Computed values

Formula, Symmetry, Method, ΔEf [eV atom⁻¹]
KAgAlF6, C2, SOGGA, -2.5